Calculated properties

LDA on r2SCAN+rVV10 geometries predicts that a free-standing (100) film of 4 cation layers cut from body-centred tetragonal (P42/mnm) ZnO (indexed on a 5.5 × 5.5 × 3.3 Å cell, bare) (remark: not checked against measurements) has a surface energy (mean of both faces) of 0.78 J m⁻², an energy relative to bulk wurtzite (P63mc) of 289.8 meV per cation, an energy of the crystal that it was cut from relative to the bulk wurtzite (P63mc) phase of 73.0 meV per cation and an absolute electrostatic potential energy difference between the vacuum regions on either side of the slab of 0.01 eV.

LDA on r2SCAN+rVV10 geometries predicts that a free-standing (001) slab of antipolar orthorhombic (Pbca) ZrO2 with 6 cation layers (indexed on a 10.1 × 5.3 × 5.1 Å cell, with 2 H2O taken up on each face per 53 Å² cell) (remark: the same calculation in r2SCAN+rVV10 missed its lab check) has a surface energy (mean of both faces, relative to the crystal and free H2O at 0 K) of 0.47 J m⁻² and an E_ads per H2O on the clean slab (negative if exothermic) of -2.416 eV.

r2SCAN+rVV10//rev-vdW-DF2 gives the CuAl(110) surface (C2/m, no. 12) (outer planes as cut: Al/Al/Al/Cu at depths of 0.0/0.5/0.9/1.4 Å, axes: 12.1 × 4.1 × 6.9 Å) (remark: not checked against measurements; the surface reconstructs far from this termination) a surface energy (at mid-range chemical potentials) of 1.64 J m⁻².

rev-vdW-DF2 predicts that the VAl3(211) surface (I4/mmm, no. 139) (outer planes as cut: Al/Al/V/Al at depths of 0.0/0.4/0.8/1.2 Å, axes: 3.8 × 3.8 × 8.3 Å) (remark: not checked against measurements) has a surface energy (at mid-range chemical potentials) of 2.16 J m⁻², a surface energy (Al-poor limit) of 2.20 J m⁻² and a surface energy (Al-rich limit) of 2.12 J m⁻².